Calculated properties

Compound, Space group, Theory, Result
monoclinic WRuPt4, C2/m, r2SCAN meta-GGA, avg. Bader charge (W) 1.34 e; avg. Bader charge (Ru) 0.30 e; avg. Bader charge (Pt) -0.41 e
orthorhombic BaSbO2F, Cmcm, r2SCAN meta-GGA, avg. Bader charge (Ba) 1.66 e; avg. Bader charge (Sb) 1.87 e; avg. Bader charge (O) -1.32 e; avg. Bader charge (F) -0.88 e
rhombohedral Mg2UMoO6, R3, r2SCAN+U, avg. Bader charge (Mg) 1.76 e; avg. Bader charge (U) 2.79 e; avg. Bader charge (Mo) 1.99 e; avg. Bader charge (O) -1.38 e
YPuAs2, R-3m, r2SCAN meta-GGA, avg. Bader charge (Y) 1.82 e; avg. Bader charge (Pu) 1.56 e; avg. Bader charge (As) -1.69 e